Simulation summary

The neutral point defect As_{i} in CuGeAsTe (space group No. 160) (periodic cell with 28 atoms) was studied in HSE06, where its electronic density of states near the Fermi level (within about 0.4 eV) equals 0.287 states/eV per atom.
Within HSE06, the point defect Zr_{V} in VNbCSn (space group No. 164) (on 1 of 8 sublattice sites) is found to have an electronic density of states near the Fermi level (within about 0.4 eV) of 0.387 states/eV per atom.